First-principles data

Crystal	System	Theory	Remark	Core-level Ni 2p3/2 binding-energy shift (relative to Ni bonded to 4 C in gaseous Ni(CO)4, after adding the adsorbate-free surface's work function) [eV]
clean NiSi(010) (Pnma setting, b the shortest axis)	Ni atom (bonded to 4 C, and to Si and 2 Ni of the surface) of intact adsorbed Ni(CO)4, adsorbate coverage of 0.89 per nm²	PBEsol ΔSCF on r2SCAN+rVV10 geometries	not checked against measurements; the thin slab distorts; the surface is metastable, as it has a lower form; partly dissociated, with a bond stretched by over 18%; at best metastable, as a reacted form is lower; less sure for a transition metal in a compound	-3.00